Simulation summary

Compound  Space group  Theory  net magnetization [μB/atom]
monoclinic BrH2Na3O2  #11  PBE  0.00